Relaxed structures from a DFT study of a Ga vacancy near the interface of pseudomorphic Al0.25Ga0.75N on GaN(0001)

They can include metastable forms and reference structures, such as a clean host or a free molecule. Learned potentials proposed many of the starting structures, and made any amorphous part.

A periodic cell (Al20Ga139N160, charge +2, net moment 1 μB), relaxed in r2SCAN:
319
Lattice="12.7344 0 0 0 11.0283 0 0 0 25.7721" pbc="T T T"
N 3.183 1.839 0.666
N 6.366 1.841 0.713
N 9.548 1.84 0.669
N 12.732 1.841 0.714
N 1.589 4.594 0.713
N 4.777 4.595 0.713
N 7.955 4.595 0.715
N 11.142 4.595 0.715
N 3.184 7.354 0.713
N 6.367 7.353 0.667
N 9.549 7.355 0.716
N 12.732 7.353 0.67
N 1.592 10.109 0.715
N 4.774 10.109 0.712
N 7.959 10.11 0.713
N 11.138 10.11 0.716
Ga 1.595 0.923 1.339
Ga 4.768 0.922 1.339
Ga 7.962 0.922 1.342
Ga 11.134 0.923 1.342
Ga 3.182 3.671 1.339
Ga 9.548 3.671 1.343
Ga 1.585 6.437 1.34
Ga 4.779 6.437 1.34
Ga 7.952 6.437 1.342
Ga 11.145 6.437 1.343
Ga 6.366 9.185 1.34
Ga 12.731 9.185 1.341
Ga 6.365 3.676 1.353
Ga 12.732 3.677 1.353
Ga 3.183 9.191 1.351
Ga 9.547 9.191 1.354
N 1.583 0.918 3.299
N 4.765 0.916 3.299
N 7.953 0.916 3.302
N 11.13 0.918 3.302
N 3.174 3.671 3.299
N 6.358 3.672 3.309
N 9.541 3.671 3.303
N 12.723 3.674 3.308
N 1.581 6.431 3.3
N 4.77 6.431 3.3
N 7.949 6.431 3.303
N 11.134 6.431 3.303
N 3.176 9.186 3.306
N 6.361 9.184 3.301
N 9.541 9.187 3.311
N 12.724 9.185 3.301
Ga 3.174 1.834 3.934
Ga 6.358 1.832 3.933
Ga 9.54 1.835 3.94
Ga 12.723 1.834 3.934
Ga 1.582 4.592 3.932
Ga 4.764 4.593 3.932
Ga 7.95 4.592 3.935
Ga 11.131 4.593 3.937
Ga 3.176 7.347 3.932
Ga 6.359 7.348 3.939
Ga 9.541 7.348 3.938
Ga 12.724 7.349 3.938
Ga 1.582 10.106 3.93
Ga 4.768 10.105 3.933
Ga 7.949 10.106 3.939
Ga 11.133 10.107 3.936
N 3.168 1.829 5.896
N 6.352 1.827 5.897
N 9.532 1.835 5.905
N 12.714 1.832 5.899
N 1.572 4.587 5.896
N 4.757 4.589 5.896
N 7.941 4.588 5.901
N 11.121 4.59 5.903
N 3.172 7.342 5.896
N 6.356 7.342 5.904
N 9.534 7.344 5.905
N 12.717 7.346 5.901
N 1.577 10.101 5.892
N 4.764 10.098 5.896
N 7.945 10.103 5.906
N 11.124 10.105 5.902
Ga 1.572 0.911 6.518
Ga 4.759 0.908 6.521
Ga 7.943 0.913 6.532
Ga 11.122 0.914 6.53
Ga 3.164 3.668 6.52
Ga 6.346 3.665 6.516
Ga 9.53 3.671 6.531
Ga 12.713 3.67 6.526
Ga 1.577 6.426 6.52
Ga 4.762 6.424 6.528
Ga 7.944 6.422 6.532
Ga 11.126 6.427 6.532
Ga 3.168 9.182 6.519
Ga 6.353 9.179 6.529
Ga 9.536 9.181 6.532
Ga 12.718 9.186 6.523
N 1.562 0.909 8.481
N 4.753 0.9 8.487
N 7.938 0.913 8.507
N 11.108 0.916 8.502
N 3.155 3.665 8.486
N 6.333 3.657 8.485
N 9.515 3.674 8.509
N 12.698 3.67 8.498
N 1.573 6.425 8.484
N 4.765 6.418 8.501
N 7.942 6.408 8.509
N 11.12 6.424 8.505
N 3.164 9.177 8.485
N 6.354 9.168 8.5
N 9.53 9.173 8.507
N 12.711 9.186 8.488
Ga 3.156 1.822 9.1
Ga 6.335 1.825 9.114
Ga 9.524 1.841 9.13
Ga 12.71 1.828 9.114
Ga 1.564 4.588 9.106
Ga 4.747 4.575 9.111
Ga 7.907 4.568 9.116
Ga 11.109 4.588 9.126
Ga 3.166 7.339 9.109
Ga 6.358 7.332 9.127
Ga 9.528 7.335 9.129
Ga 12.72 7.349 9.108
Ga 1.573 10.1 9.108
Ga 4.758 10.089 9.111
Ga 7.938 10.1 9.119
Ga 11.123 10.104 9.12
N 3.151 1.814 11.058
N 6.323 1.813 11.087
N 12.701 1.829 11.079
N 9.511 1.875 11.127
N 7.854 4.54 11.122
N 1.548 4.588 11.072
N 4.731 4.568 11.085
N 11.079 4.592 11.12
N 3.176 7.329 11.074
N 6.384 7.307 11.123
N 9.515 7.319 11.124
N 12.72 7.353 11.07
N 1.575 10.097 11.072
N 4.77 10.071 11.076
N 7.938 10.105 11.088
N 11.115 10.114 11.09
Ga 1.561 0.904 11.7
Ga 4.728 0.878 11.69
Ga 7.925 0.914 11.704
Ga 11.107 0.931 11.717
Ga 3.128 3.647 11.687
Ga 9.465 3.718 11.714
Ga 12.696 3.666 11.693
Ga 7.954 6.346 11.714
Ga 1.576 6.425 11.7
Ga 4.759 6.407 11.699
Ga 11.146 6.441 11.71
Ga 3.166 9.168 11.692
Ga 6.361 9.159 11.714
Ga 9.527 9.184 11.698
Ga 12.717 9.193 11.705
Ga 6.264 3.617 11.79
N 3.145 3.608 13.647
N 12.689 3.683 13.647
N 3.188 9.159 13.643
N 1.583 0.929 13.663
N 4.709 0.891 13.651
N 7.933 0.982 13.667
N 11.032 1.014 13.682
N 1.57 6.448 13.664
N 4.844 6.372 13.66
N 11.213 6.487 13.673
N 6.403 9.061 13.679
N 9.525 9.188 13.652
N 12.717 9.185 13.669
N 9.318 3.934 13.857
N 8.069 6.115 13.857
Ga 6.282 1.9 14.203
Ga 4.798 4.486 14.199
Al 3.151 1.809 14.256
Ga 12.709 1.844 14.294
Al 9.455 1.882 14.319
Ga 1.585 4.596 14.281
Ga 11.196 4.683 14.328
Ga 3.202 7.32 14.281
Al 6.369 7.255 14.316
Al 0.039 7.389 14.277
Ga 9.649 7.383 14.328
Ga 1.596 10.106 14.284
Ga 4.784 10.063 14.28
Ga 7.935 10.115 14.293
Ga 11.126 10.148 14.287
N 8.321 4.811 14.447
N 8.071 4.665 15.877
N 3.189 1.838 16.144
N 0.008 1.887 16.24
N 6.378 1.9 16.163
N 9.552 1.861 16.175
N 1.586 4.586 16.23
N 4.839 4.575 16.161
N 0.029 7.372 16.165
N 3.211 7.386 16.228
N 6.39 7.351 16.172
N 9.601 7.425 16.25
N 1.64 10.097 16.234
N 4.764 10.093 16.227
N 7.998 10.109 16.235
N 11.124 10.118 16.234
N 11.222 4.613 16.25
Al 6.372 3.678 16.731
Ga 1.608 0.925 16.848
Ga 4.772 0.93 16.821
Ga 7.959 0.938 16.838
Ga 3.204 3.664 16.823
Ga 9.634 3.676 16.819
Ga 4.793 6.429 16.834
Ga 7.999 6.512 16.818
Al 3.199 9.194 16.839
Ga 11.155 0.936 16.857
Al 0.042 3.682 16.855
Ga 1.61 6.446 16.851
Ga 11.198 6.471 16.881
Ga 0.018 9.204 16.854
Ga 6.376 9.198 16.852
Al 9.57 9.233 16.855
N 6.424 3.709 18.62
N 0.022 3.687 18.733
N 7.952 6.451 18.749
N 3.202 9.2 18.723
N 9.564 9.207 18.732
N 1.641 0.949 18.794
N 4.766 0.955 18.77
N 8.001 0.953 18.777
N 11.121 0.954 18.798
N 3.214 3.649 18.772
N 9.561 3.664 18.75
N 1.578 6.463 18.797
N 4.827 6.455 18.775
N 11.198 6.469 18.811
N 0.013 9.167 18.8
N 6.384 9.159 18.791
Al 3.203 1.849 19.397
Ga 0.018 1.854 19.418
Ga 6.385 1.87 19.38
Al 9.56 1.852 19.394
Ga 1.614 4.603 19.411
Ga 4.814 4.598 19.38
Ga 7.975 4.606 19.401
Ga 11.173 4.607 19.412
Al 0.025 7.369 19.42
Ga 3.203 7.369 19.409
Al 6.383 7.357 19.391
Ga 9.572 7.376 19.412
Ga 1.616 10.117 19.414
Ga 4.785 10.119 19.406
Ga 7.975 10.12 19.413
Ga 11.153 10.121 19.421
N 3.197 1.846 21.28
N 6.379 1.896 21.332
N 9.56 1.854 21.276
N 4.83 4.58 21.332
N 7.938 4.585 21.341
N 0.014 7.362 21.299
N 6.385 7.357 21.273
N 0.012 1.884 21.363
N 1.576 4.583 21.358
N 11.185 4.583 21.356
N 3.201 7.397 21.357
N 9.559 7.399 21.356
N 1.637 10.098 21.362
N 4.756 10.101 21.354
N 8.002 10.104 21.358
N 11.12 10.1 21.366
Ga 1.612 0.931 21.974
Ga 4.782 0.935 21.965
Ga 7.974 0.938 21.966
Ga 11.144 0.934 21.974
Al 0.014 3.684 21.974
Ga 3.201 3.675 21.966
Al 6.38 3.685 21.968
Ga 9.562 3.677 21.975
Ga 1.601 6.444 21.977
Ga 4.798 6.441 21.964
Ga 7.963 6.445 21.974
Ga 11.161 6.446 21.976
Ga 0.012 9.193 21.981
Al 3.197 9.198 21.973
Ga 6.378 9.189 21.969
Al 9.559 9.201 21.975
N 1.633 0.945 23.925
N 4.749 0.945 23.918
N 7.997 0.946 23.918
N 11.11 0.946 23.925
N 3.193 3.641 23.919
N 9.555 3.642 23.923
N 0.005 3.683 23.862
N 6.374 3.682 23.855
N 1.564 6.458 23.927
N 4.818 6.455 23.917
N 7.93 6.456 23.922
N 11.181 6.458 23.926
N 0.005 9.156 23.93
N 3.19 9.195 23.861
N 6.373 9.153 23.92
N 9.555 9.195 23.863
Ga 0.004 1.848 24.534
Al 3.19 1.843 24.54
Ga 6.372 1.848 24.534
Al 9.553 1.843 24.543
Ga 1.595 4.597 24.534
Ga 4.786 4.597 24.533
Ga 7.959 4.597 24.537
Ga 11.152 4.598 24.536
Al 0.005 7.357 24.544
Ga 3.191 7.361 24.533
Al 6.372 7.356 24.541
Ga 9.555 7.362 24.537
Ga 1.602 10.112 24.536
Ga 4.777 10.112 24.531
Ga 7.966 10.112 24.532
Ga 11.142 10.113 24.536

A periodic cell (Al20Ga139N160, charge +3), relaxed in r2SCAN:
319
Lattice="12.7344 0 0 0 11.0283 0 0 0 25.7721" pbc="T T T"
N 0 1.842 0.717
N 3.186 1.841 0.673
N 6.369 1.843 0.719
N 9.55 1.841 0.673
N 1.592 4.596 0.718
N 4.779 4.596 0.719
N 7.957 4.596 0.72
N 11.144 4.596 0.718
N 0.001 7.354 0.672
N 3.186 7.356 0.718
N 6.369 7.354 0.673
N 9.551 7.356 0.718
N 1.594 10.111 0.72
N 4.776 10.112 0.718
N 7.962 10.112 0.716
N 11.141 10.111 0.718
Ga 1.597 0.924 1.339
Ga 4.771 0.924 1.341
Ga 7.964 0.924 1.341
Ga 11.137 0.924 1.339
Ga 3.184 3.673 1.341
Ga 9.551 3.672 1.341
Ga 1.587 6.438 1.339
Ga 4.781 6.438 1.341
Ga 7.955 6.438 1.341
Ga 11.148 6.439 1.339
Ga -0.001 9.186 1.34
Ga 6.369 9.187 1.338
Ga 0 3.678 1.35
Ga 6.367 3.678 1.355
Ga 3.184 9.192 1.351
Ga 9.551 9.193 1.351
N 1.587 0.92 3.3
N 4.77 0.919 3.304
N 7.955 0.918 3.305
N 11.136 0.919 3.3
N 3.179 3.674 3.304
N 6.362 3.675 3.316
N 9.545 3.674 3.304
N 12.728 3.675 3.307
N 1.584 6.434 3.3
N 4.773 6.433 3.304
N 7.954 6.433 3.305
N 11.14 6.434 3.3
N 3.179 9.19 3.307
N 6.364 9.187 3.3
N 9.546 9.19 3.308
N 12.728 9.188 3.301
Ga 3.176 1.836 3.927
Ga 6.363 1.835 3.931
Ga 9.548 1.836 3.929
Ga 12.728 1.837 3.928
Ga 1.584 4.596 3.925
Ga 4.769 4.595 3.93
Ga 7.955 4.595 3.93
Ga 11.138 4.597 3.926
Ga 3.177 7.351 3.925
Ga 6.363 7.352 3.928
Ga 9.549 7.352 3.927
Ga 12.728 7.352 3.932
Ga 1.585 10.109 3.926
Ga 4.772 10.106 3.925
Ga 7.955 10.107 3.93
Ga 11.138 10.11 3.93
N 3.171 1.832 5.894
N 6.359 1.832 5.909
N 9.543 1.834 5.896
N 12.721 1.836 5.896
N 1.577 4.592 5.893
N 4.764 4.592 5.908
N 7.948 4.591 5.907
N 11.133 4.595 5.894
N 3.173 7.348 5.894
N 9.546 7.349 5.895
N 12.722 7.349 5.898
N 6.359 7.35 5.894
N 1.581 10.106 5.892
N 4.769 10.1 5.894
N 7.952 10.102 5.901
N 11.132 10.108 5.898
Ga 1.575 0.914 6.512
Ga 4.758 0.907 6.503
Ga 7.959 0.91 6.511
Ga 11.132 0.915 6.522
Ga 3.161 3.669 6.503
Ga 6.355 3.671 6.51
Ga 9.55 3.67 6.505
Ga 12.719 3.673 6.518
Ga 1.579 6.43 6.513
Ga 4.766 6.439 6.507
Ga 7.953 6.439 6.504
Ga 11.133 6.429 6.523
Ga 3.17 9.187 6.511
Ga 6.359 9.185 6.518
Ga 9.546 9.184 6.521
Ga 12.723 9.188 6.516
N 1.57 0.915 8.48
N 4.751 0.898 8.48
N 7.96 0.906 8.493
N 11.12 0.918 8.496
N 3.151 3.666 8.479
N 6.347 3.666 8.529
N 9.545 3.668 8.48
N 12.708 3.673 8.494
N 1.576 6.428 8.482
N 4.767 6.441 8.489
N 7.952 6.436 8.48
N 11.126 6.425 8.499
N 3.167 9.185 8.483
N 6.359 9.175 8.495
N 9.543 9.177 8.498
N 12.717 9.189 8.484
Ga 6.351 1.784 9.045
Ga 4.718 4.608 9.043
Ga 7.976 4.607 9.039
Ga 3.158 1.824 9.092
Ga 9.542 1.844 9.12
Ga 12.716 1.832 9.108
Ga 1.56 4.595 9.101
Ga 11.123 4.592 9.122
Ga 6.369 7.341 9.116
Ga 9.541 7.343 9.123
Ga 3.161 7.352 9.097
Ga 12.721 7.354 9.102
Ga 1.573 10.107 9.101
Ga 4.762 10.086 9.101
Ga 7.953 10.091 9.107
Ga 11.132 10.108 9.113
N 3.165 1.824 11.064
N 6.345 1.799 11.079
N 12.71 1.833 11.077
N 9.521 1.874 11.114
N 1.559 4.591 11.075
N 4.726 4.593 11.076
N 7.933 4.584 11.051
N 11.087 4.59 11.111
N 3.173 7.34 11.069
N 6.386 7.311 11.111
N 9.519 7.319 11.112
N 12.721 7.356 11.067
N 1.577 10.108 11.069
N 4.777 10.083 11.076
N 7.947 10.099 11.08
N 11.121 10.115 11.085
Ga 6.331 3.657 11.261
Ga 1.563 0.912 11.7
Ga 4.735 0.887 11.676
Ga 7.959 0.899 11.687
Ga 11.118 0.928 11.714
Ga 3.132 3.653 11.675
Ga 9.487 3.708 11.75
Ga 12.695 3.669 11.691
Ga 1.571 6.433 11.695
Ga 4.761 6.44 11.682
Ga 7.959 6.367 11.749
Ga 11.145 6.438 11.711
Ga 3.163 9.183 11.675
Ga 6.369 9.162 11.705
Ga 9.543 9.173 11.694
Ga 12.719 9.195 11.703
N 4.723 0.904 13.65
N 3.15 3.621 13.647
N 12.663 3.68 13.645
N 9.546 9.146 13.646
N 3.171 9.19 13.63
N 1.598 0.95 13.664
N 7.978 0.926 13.656
N 11.04 1.001 13.677
N 4.813 6.435 13.651
N 1.562 6.452 13.664
N 11.212 6.475 13.668
N 6.401 9.062 13.676
N 12.722 9.186 13.668
N 9.325 3.874 13.823
N 8.026 6.147 13.821
Al 3.155 1.818 14.283
Ga 12.703 1.845 14.297
Al 9.478 1.896 14.315
Ga 1.506 4.605 14.291
N 8.062 4.654 14.341
Ga 11.124 4.666 14.326
Al 6.394 7.247 14.312
Ga 9.614 7.316 14.326
Al 0.015 7.387 14.28
Ga 3.148 7.384 14.292
Ga 4.773 10.017 14.29
Ga 7.982 10.037 14.301
Ga 1.577 10.127 14.291
Ga 11.125 10.134 14.291
Ga 6.349 1.488 14.377
Ga 4.462 4.747 14.373
N 8.014 4.628 15.917
N 3.191 1.839 16.159
N 0.007 1.887 16.24
N 6.377 1.879 16.204
N 9.551 1.859 16.173
N 1.58 4.584 16.232
N 4.818 4.583 16.201
N 6.388 7.347 16.171
N 0.026 7.371 16.166
N 3.205 7.392 16.232
N 1.637 10.101 16.236
N 4.763 10.093 16.23
N 8.001 10.102 16.238
N 11.121 10.114 16.236
N 11.213 4.608 16.252
N 9.594 7.414 16.251
Al 6.406 3.699 16.726
Ga 9.602 3.694 16.807
Ga 8.002 6.47 16.807
Ga 1.594 0.924 16.863
Ga 4.746 0.918 16.874
Ga 8.001 0.921 16.88
Ga 11.152 0.935 16.862
Ga 3.173 3.649 16.875
Al 0.021 3.682 16.863
Ga 1.598 6.448 16.865
Ga 4.799 6.47 16.878
Ga 11.19 6.463 16.882
Ga 0.012 9.2 16.861
Al 3.189 9.199 16.856
Ga 6.383 9.189 16.865
Al 9.576 9.212 16.863
N 6.412 3.703 18.62
N 0.018 3.686 18.737
N 9.554 3.66 18.749
N 7.946 6.446 18.748
N 3.2 9.2 18.732
N 9.562 9.204 18.737
N 1.638 0.948 18.802
N 8.002 0.948 18.798
N 4.76 0.951 18.797
N 11.12 0.952 18.8
N 3.206 3.646 18.798
N 1.576 6.462 18.803
N 4.823 6.458 18.797
N 11.196 6.467 18.812
N 0.012 9.166 18.803
N 6.382 9.158 18.798
Al 3.194 1.844 19.424
Ga 0.013 1.854 19.428
Ga 6.385 1.873 19.396
Al 9.564 1.857 19.405
Ga 1.601 4.604 19.43
Ga 4.814 4.595 19.396
Ga 7.971 4.603 19.405
Ga 11.163 4.604 19.415
Al 0.018 7.368 19.427
Ga 3.195 7.37 19.429
Al 6.39 7.355 19.405
Ga 9.567 7.369 19.415
Ga 1.61 10.115 19.427
Ga 4.785 10.11 19.428
Ga 7.978 10.112 19.43
Ga 11.15 10.119 19.428
N 3.195 1.845 21.297
N 6.378 1.895 21.341
N 9.56 1.853 21.283
N 4.829 4.579 21.342
N 7.935 4.583 21.345
N 0.013 7.361 21.303
N 6.385 7.357 21.283
N 0.011 1.883 21.369
N 1.573 4.584 21.369
N 11.183 4.582 21.358
N 3.199 7.397 21.368
N 9.557 7.397 21.358
N 1.637 10.098 21.369
N 4.755 10.099 21.367
N 8.001 10.102 21.368
N 11.119 10.1 21.37
Ga 1.608 0.93 21.987
Ga 4.782 0.934 21.979
Ga 7.975 0.938 21.974
Ga 11.143 0.933 21.982
Al 0.009 3.683 21.982
Ga 3.199 3.676 21.979
Al 6.38 3.685 21.978
Ga 9.56 3.677 21.981
Ga 1.597 6.445 21.988
Ga 4.799 6.441 21.975
Ga 7.963 6.443 21.981
Ga 11.159 6.445 21.98
Ga 0.01 9.192 21.988
Al 3.195 9.198 21.985
Ga 6.379 9.187 21.982
Al 9.56 9.198 21.981
N 1.633 0.945 23.934
N 4.75 0.946 23.927
N 7.998 0.947 23.924
N 11.111 0.946 23.93
N 3.193 3.642 23.927
N 9.555 3.643 23.927
N 0.005 3.683 23.867
N 6.374 3.682 23.863
N 1.564 6.458 23.934
N 4.818 6.456 23.924
N 7.93 6.456 23.927
N 11.182 6.458 23.928
N 0.006 9.157 23.934
N 3.191 9.196 23.87
N 6.373 9.153 23.929
N 9.556 9.194 23.867
Ga 0.004 1.848 24.539
Al 3.191 1.844 24.546
Ga 6.374 1.849 24.54
Al 9.554 1.844 24.547
Ga 1.594 4.597 24.539
Ga 4.787 4.598 24.54
Ga 7.96 4.597 24.541
Ga 11.151 4.598 24.539
Al 0.005 7.357 24.547
Ga 3.192 7.361 24.539
Al 6.373 7.355 24.547
Ga 9.556 7.362 24.539
Ga 1.602 10.112 24.542
Ga 4.778 10.113 24.538
Ga 7.968 10.113 24.536
Ga 11.143 10.113 24.539

A periodic cell (Al20Ga139N160, net moment 1 μB), relaxed in r2SCAN:
319
Lattice="12.7344 0 0 0 11.0283 0 0 0 25.7721" pbc="T T T"
N -0.001 1.84 0.714
N 3.183 1.838 0.669
N 6.367 1.84 0.713
N 9.55 1.838 0.667
N 1.59 4.594 0.714
N 4.777 4.594 0.713
N 7.957 4.594 0.712
N 11.144 4.594 0.713
N -0.001 7.352 0.668
N 3.183 7.354 0.714
N 6.367 7.352 0.668
N 9.55 7.354 0.713
N 1.593 10.108 0.714
N 4.773 10.108 0.714
N 7.96 10.108 0.713
N 11.14 10.108 0.714
Ga 1.596 0.922 1.339
Ga 4.77 0.922 1.339
Ga 7.964 0.922 1.338
Ga 11.137 0.922 1.338
Ga -0.001 3.676 1.35
Ga 3.183 3.67 1.338
Ga 6.367 3.676 1.35
Ga 9.55 3.67 1.338
Ga 1.586 6.436 1.338
Ga 4.78 6.436 1.338
Ga 7.953 6.436 1.338
Ga 11.147 6.436 1.338
Ga -0.001 9.184 1.339
Ga 6.367 9.184 1.338
Ga 9.55 9.19 1.349
Ga 3.183 9.19 1.35
N 1.593 0.92 3.294
N 4.773 0.92 3.294
N 7.96 0.92 3.294
N 11.14 0.92 3.294
N -0.001 3.676 3.301
N 3.183 3.674 3.294
N 6.366 3.676 3.301
N 9.55 3.674 3.293
N 1.589 6.434 3.294
N 4.776 6.434 3.294
N 7.956 6.434 3.293
N 11.144 6.434 3.293
N -0.001 9.188 3.294
N 3.183 9.19 3.302
N 6.366 9.188 3.293
N 9.55 9.19 3.3
Ga -0.001 1.837 3.931
Ga 3.183 1.838 3.934
Ga 6.367 1.837 3.931
Ga 9.55 1.838 3.934
Ga 1.592 4.596 3.931
Ga 4.774 4.595 3.931
Ga 7.959 4.595 3.93
Ga 11.141 4.595 3.931
Ga -0.001 7.352 3.934
Ga 3.183 7.351 3.931
Ga 6.367 7.352 3.934
Ga 9.55 7.351 3.93
Ga 1.59 10.11 3.932
Ga 4.776 10.109 3.931
Ga 7.958 10.109 3.93
Ga 11.143 10.11 3.931
N -0.001 1.837 5.886
N 3.182 1.838 5.888
N 6.366 1.837 5.887
N 9.55 1.838 5.888
N 1.591 4.596 5.886
N 4.774 4.595 5.886
N 7.959 4.595 5.886
N 11.142 4.595 5.886
N 0 7.353 5.888
N 3.182 7.352 5.886
N 6.367 7.352 5.887
N 9.55 7.352 5.885
N 1.591 10.11 5.887
N 4.775 10.108 5.886
N 7.958 10.108 5.885
N 11.142 10.109 5.886
Ga 1.59 0.919 6.525
Ga 4.774 0.918 6.522
Ga 7.959 0.917 6.521
Ga 11.142 0.918 6.524
Ga -0.001 3.676 6.523
Ga 3.181 3.676 6.522
Ga 6.367 3.676 6.522
Ga 9.55 3.676 6.522
Ga 1.591 6.433 6.524
Ga 4.774 6.434 6.521
Ga 7.959 6.433 6.522
Ga 11.142 6.433 6.522
Ga -0.001 9.191 6.524
Ga 3.182 9.19 6.524
Ga 6.367 9.19 6.523
Ga 9.55 9.19 6.523
N 1.59 0.92 8.48
N 4.772 0.917 8.476
N 7.959 0.915 8.475
N 11.142 0.918 8.478
N -0.001 3.675 8.479
N 3.18 3.675 8.476
N 6.366 3.675 8.48
N 9.55 3.676 8.477
N 1.591 6.433 8.478
N 4.773 6.435 8.474
N 7.959 6.432 8.476
N 11.143 6.434 8.474
N -0.001 9.191 8.479
N 3.182 9.19 8.481
N 6.367 9.19 8.477
N 9.55 9.19 8.479
Ga 3.182 1.838 9.114
Ga 6.367 1.831 9.107
Ga 9.55 1.837 9.112
Ga 12.732 1.837 9.118
Ga 1.59 4.596 9.116
Ga 4.769 4.598 9.106
Ga 7.961 4.596 9.11
Ga 11.141 4.597 9.114
Ga -0.001 7.353 9.114
Ga 3.182 7.351 9.116
Ga 6.367 7.351 9.112
Ga 9.552 7.35 9.114
Ga 1.589 10.111 9.117
Ga 4.776 10.108 9.116
Ga 7.958 10.107 9.118
Ga 11.142 10.11 9.118
N 3.184 1.839 11.069
N 6.369 1.828 11.061
N 9.547 1.836 11.061
N 12.731 1.837 11.075
N 1.592 4.598 11.072
N 4.769 4.601 11.06
N 7.962 4.596 11.075
N 11.139 4.6 11.064
N 6.365 7.348 11.061
N 9.554 7.346 11.065
N 0.001 7.354 11.066
N 3.183 7.351 11.072
N 1.589 10.113 11.073
N 4.778 10.109 11.072
N 7.956 10.105 11.075
N 11.143 10.111 11.073
Ga 1.591 0.923 11.712
Ga 4.775 0.918 11.708
Ga 7.962 0.916 11.709
Ga 11.136 0.921 11.714
Ga 3.182 3.677 11.708
Ga 6.372 3.678 11.657
Ga 9.546 3.679 11.718
Ga 12.728 3.68 11.701
Ga 1.589 6.435 11.71
Ga 4.777 6.436 11.708
Ga 7.96 6.426 11.723
Ga 11.144 6.434 11.71
Ga -0.001 9.19 11.711
Ga 3.182 9.192 11.699
Ga 6.367 9.181 11.714
Ga 9.552 9.183 11.703
N 6.149 3.549 13.569
N 9.713 3.548 13.621
N 0.01 3.681 13.649
N 7.93 6.628 13.625
N 3.178 9.193 13.647
N 1.622 0.941 13.673
N 4.738 0.929 13.671
N 7.991 0.922 13.672
N 11.117 0.926 13.674
N 3.175 3.645 13.671
N 1.561 6.454 13.671
N 4.796 6.459 13.671
N 11.184 6.457 13.67
N 0.006 9.155 13.671
N 6.355 9.161 13.675
N 9.562 9.195 13.65
Al 3.182 1.842 14.277
Ga 6.38 1.789 14.312
Al 9.546 1.814 14.293
Ga 12.73 1.844 14.287
Ga 1.586 4.603 14.292
Ga 4.743 4.631 14.312
Ga 11.143 4.612 14.298
Ga 9.563 7.342 14.297
Al 0.003 7.356 14.277
Ga 3.175 7.36 14.291
Al 6.349 7.354 14.293
Ga 1.59 10.115 14.289
Ga 4.766 10.105 14.293
Ga 7.962 10.09 14.289
Ga 11.15 10.104 14.293
N 3.183 1.84 16.171
N 9.552 1.826 16.179
N 0 1.876 16.246
N 1.561 4.58 16.247
N 11.183 4.582 16.248
N 0.002 7.353 16.172
N 3.182 7.389 16.248
N 6.357 7.358 16.179
N 9.56 7.394 16.249
N 1.623 10.093 16.246
N 4.74 10.091 16.248
N 7.99 10.089 16.247
N 11.116 10.091 16.249
N 6.365 1.862 16.251
N 4.796 4.582 16.251
N 7.929 4.578 16.416
Al 0.002 3.677 16.848
Al 6.347 3.664 16.837
Ga 9.564 3.665 16.827
Ga 7.956 6.45 16.827
Al 3.18 9.191 16.85
Al 9.554 9.192 16.848
Ga 1.596 0.924 16.851
Ga 4.761 0.918 16.856
Ga 7.968 0.918 16.86
Ga 11.141 0.92 16.854
Ga 3.176 3.668 16.856
Ga 1.585 6.439 16.854
Ga 4.78 6.442 16.862
Ga 11.15 6.438 16.856
Ga 0.001 9.183 16.853
Ga 6.365 9.187 16.855
N 0.002 3.676 18.739
N 6.357 3.671 18.737
N 3.182 9.191 18.741
N 9.552 9.193 18.74
N 1.625 0.939 18.808
N 4.74 0.937 18.81
N 7.992 0.937 18.813
N 11.112 0.937 18.81
N 3.181 3.638 18.81
N 9.558 3.634 18.805
N 1.559 6.453 18.81
N 4.806 6.454 18.814
N 7.926 6.462 18.805
N 11.177 6.454 18.811
N 0.001 9.152 18.81
N 6.365 9.155 18.81
Ga 0.001 1.846 19.414
Al 3.182 1.838 19.414
Ga 6.366 1.842 19.415
Al 9.553 1.838 19.411
Ga 1.585 4.593 19.416
Ga 4.778 4.593 19.415
Ga 7.955 4.593 19.392
Ga 11.149 4.592 19.411
Al 0 7.353 19.414
Ga 3.182 7.36 19.417
Al 6.368 7.354 19.411
Ga 9.551 7.36 19.412
Ga 1.597 10.107 19.415
Ga 4.768 10.106 19.416
Ga 7.965 10.105 19.416
Ga 11.138 10.106 19.415
N 3.183 1.839 21.302
N 9.551 1.838 21.3
N 0.001 7.353 21.302
N 6.367 7.353 21.3
N 0 1.877 21.371
N 6.367 1.876 21.371
N 1.559 4.577 21.372
N 4.807 4.577 21.371
N 7.925 4.576 21.36
N 11.176 4.577 21.37
N 3.183 7.391 21.373
N 9.551 7.391 21.37
N 1.625 10.091 21.372
N 4.742 10.091 21.372
N 7.992 10.09 21.372
N 11.11 10.09 21.372
Ga 1.598 0.923 21.976
Ga 4.768 0.923 21.976
Ga 7.966 0.923 21.974
Ga 11.136 0.923 21.975
Al -0.001 3.676 21.976
Ga 3.183 3.669 21.976
Al 6.369 3.677 21.972
Ga 9.549 3.67 21.97
Ga 1.585 6.437 21.977
Ga 4.782 6.438 21.975
Ga 7.953 6.435 21.97
Ga 11.149 6.437 21.974
Ga 0 9.183 21.976
Al 3.183 9.191 21.977
Ga 6.367 9.183 21.976
Al 9.551 9.19 21.976
N 1.626 0.94 23.932
N 4.74 0.94 23.931
N 7.993 0.94 23.93
N 11.107 0.939 23.931
N 3.183 3.636 23.931
N 9.55 3.636 23.928
N -0.001 3.676 23.868
N 6.367 3.677 23.865
N 1.557 6.453 23.932
N 4.81 6.454 23.931
N 7.924 6.453 23.928
N 11.177 6.454 23.93
N 0 9.15 23.932
N 3.183 9.191 23.869
N 6.367 9.15 23.931
N 9.55 9.19 23.868
Ga -0.001 1.843 24.534
Al 3.183 1.838 24.543
Ga 6.367 1.843 24.533
Al 9.55 1.839 24.541
Ga 1.587 4.593 24.534
Ga 4.779 4.593 24.533
Ga 7.955 4.593 24.532
Ga 11.145 4.593 24.532
Al -0.001 7.352 24.543
Ga 3.183 7.357 24.534
Al 6.367 7.352 24.541
Ga 9.55 7.356 24.532
Ga 1.595 10.107 24.534
Ga 4.771 10.107 24.534
Ga 7.963 10.107 24.533
Ga 11.138 10.107 24.534
